Task: estimate the DFT-PBEsol result for Y2Sc3N5 in C2/m (+1.6% uniaxial strain along [100]).
Answer: calculated band gap Eg 0.0 eV

Task: estimate the DFT-PBE result for rhombohedral KNbO3 (started as R3m).
Answer: calculated band gap Eg 2.5 eV

Q: What does DFT-PBE give for MoPtS4 in No. 187 (-0.8% uniaxial strain along [11-20])?
A: The calculated band gap Eg is 0.0 eV.

Task: estimate the HSE06@PBE result for In2GaP3 in No. 44 (+3.38% shear strain between [010] and [100]).
Answer: calculated band gap Eg 1.6 eV